## Ca23ZnSb8(BO3)8 (P3)
r2SCANh results
calculated band gap: 1.69 eV

## Lu14Si14O47 (P1)
G0W0 with spin-orbit coupling results
calculated band gap: 4.17 eV

## BeAl2O4 (Imma)
DFT-HSE06 results
calculated band gap: 6.97 eV
observed: BeAl2O4 (chrysoberyl, Pnma): band gap 9.0 eV (single crystal)

## GdHg11PSe4S7 (Pc)
r2SCAN+rVV10 results
calculated band gap: 0.63 eV

## HfIrZn2 (Fm-3m)
DFT-r2SCAN results
calculated band gap: 0.00 eV

## ordered Mg0.25Cd0.75Te (P-43m)
DD-r2SCANH with spin-orbit coupling results
calculated band gap: 2.13 eV

## InNbO3 (P21/c)
DFT-HSE06 results
calculated band gap: 0.85 eV

## ordered In0.5Ga0.5Te (P63mc)
r2SCAN+rVV10 results
calculated band gap: 0.55 eV

## U3V2O11(SeO4)3 (C2)
r2SCAN+rVV10 results
calculated band gap: 2.22 eV

## Ca3Al2Ge3O12 (Ia-3d)
DFT-HSE06 results
calculated band gap: 5.70 eV
observed: optical gap 6.0 eV (garnet, approximate, absorption edge near 210 nm, diffuse reflectance)

## RbCr3O5 (P21/m)
DFT-HSE06 results
calculated band gap: 3.39 eV

## Bi2SeS2 (Pnma)
DFT-HSE06 results
calculated band gap: 1.79 eV

## phenacite-type Li2MoO4
r2SCAN+U results
calculated band gap: 4.86 eV

## TlCu3Al4O12 (Im-3)
DFT-HSE06 results
calculated band gap: 2.84 eV

## OsSiTe (Pmn21)
DD-r2SCANH with spin-orbit coupling results
calculated band gap: 0.80 eV

## Mg7Cd3Zn2As8 (Pmm2)
r2SCANh results
calculated band gap: 1.33 eV